Zn solute at the (11-24)[1-100] symmetrical tilt grain boundary in hcp Ru, solute at the Ru site with the most free volume, 1 atom per 0.65 nm² by r2SCAN (remark: this method missed its lab check) -> solute binding energy relative to a substitutional site in bulk Ru, negative if bound -0.74 eV